PbSiGe6 [#38]
functional: rSCAN
density of states within about 0.4 eV of the Fermi level: 0.067 states/eV per atom

ScGaS3 [#156], 2D sheet, layer count 3
functional: LDA
calculated band gap: 0.00 eV

In2Al3As4Sb [#160], neutral In vacancy defect (next to 3 As and 1 Sb), cell size N_atoms = 30
functional: PBE
remark: doubtful
net spin moment of the cell: 0.009 μB
largest spin moment on one atom: 0.002 μB

YLuV2O8 [I-4m2], (100) surface, 7.1 Å film
functional: PBE
mean distance to the nearest neighbour: 1.801 Å
distance between the film's outermost nuclei: 6.167 Å
shortest distance between two atoms: 1.668 Å

HfWCo(1 1 0) surface [#69], d_slab = 6.4 Å
functional: PBEsol
work function: 4.38 eV

CuPt-ordered Ga2PAs(11-20) surface, d_slab = 3.9 Å
functional: PBEsol+D3(BJ)
ionization energy: 5.30 eV

MgSc2Ga2 [#127], Pb on the Mg site, on 1 of 6 sublattice sites
functional: PET-MAD-S 1.6 (machine-learned potential)
substitution energy: -0.04 eV

SrHfCO [R3m], P substituting for O, 1 in 7
functional: MACE-MPA-0 (machine-learned potential)
substitution energy: 4.80 eV

rutile HfO2 [P42/mnm], (001) surface, 9.6 Å film
functional: PBE
ionization energy: 6.02 eV

rhombohedral Sb2Se3 [R-3m], neutral Cu interstitial, 35-atom cell, Sb-rich
functional: PET-OMAD-S+D3(BJ) (machine-learned potential)
defect formation energy: 0.75 eV

K4OI2(1 0 0) surface [#139], d_slab = 8.0 Å
functional: PBE
electron affinity: 1.98 eV

Ga5Al3N8 [#156]
functional: HSE06@PBE
calculated widest gap near the Fermi level: 3.826 eV
calculated gap between filled and empty levels: 3.826 eV

Hf2ZrCN [#160]
functional: PBE
energy of formation: -1.15 eV/atom

HfTiSi4 [Amm2]
functional: SevenNet-l3i5 (machine-learned potential)
remark: without LO-TO splitting
top optical phonon: 398 cm-1

Ge3C(1 0 0) surface [#115], d_slab = 16.3 Å
functional: PBE
calculated band gap: 0.00 eV

Pt2SiGe [Pmc21], (010) surface, 12.2 Å film
functional: PBE
density of states within about 0.2 eV of the Fermi level: 0.479 states/eV per atom